transition-state theory on RPBE//r2SCAN+rVV10 gives the reaction Al(CH3)3(g) + H* → Al(CH3)2* + CH4(g) (exchange with a surface group; the two bonds swap partners) at a surface Si atom on H-covered 4H-SiC(0001) (0.98 nm² cell) (remark: not checked against measurements) a log10 of the rate in s⁻¹ per unoccupied site for gas-phase reactant at 1 Torr crossing the barrier at 1100 °C of -7.9, a log10 of the rate in s⁻¹ per unoccupied site for gas-phase reactant at 1 Torr crossing the barrier at 1350 °C of -6.6 and a log10 of the rate in s⁻¹ per unoccupied site for gas-phase reactant at 1 Torr crossing the barrier at 1600 °C of -5.6.